| compound | theory | remark | work of separation W_sep [J/m^2] | effective work of adhesion min(W_sep, 2γ_metal) [J/m^2] | Young–Dupré contact angle [°] |
|---|---|---|---|---|---|
| Re(0001)/K2NiF4-type Sr2TiO4(001) stack | r2SCAN+rVV10 | the interface didn't stay intact; this method failed a lab check: a work of adhesion's change between two substrates | 1.33 | 1.33 | 126 |